Computed values

Within r²SCAN+D4, chalcopyrite CuGaSe₂ is found to have an energy of formation of -0.56 eV per atom. Measurements on it find a formation enthalpy of -316.6 kJ/mol.